Calculated properties

DFT-PBEsol predicts that triclinic ordered BaSi0.5Ge0.5Te3 (space group P1, triclinic) has a volume of 35.3 Å³/atom. TM gives the (100) surface of Sr2Pd2Ag (space group P4/mbm) (7.4 Å film) a work function of 2.56 eV.